non-crystalline SiO$_2$ with free OH, rearranged, then with added HF at an areal density of 5.5 nm⁻², recoil ejection of OSiF2(OH) from the surface, one run with OSiF$_2$(OH) recoiling as a unit at an initial 14.4 eV along the outward normal, bound to the surface by 1 O–Si bond, its O starting 2.54 Å below the uppermost atom, 1.45 nm² supercell at 0 K by r2SCAN molecular dynamics (remark: a learned potential made the glass) -> pull-back force on OSiF$_2$(OH) at 134.36 fs 0.19 eV/Å, pull-back force on OSiF$_2$(OH) at 166.43 fs 0.45 eV/Å, pull-back force on OSiF$_2$(OH) at 203.07 fs 0.16 eV/Å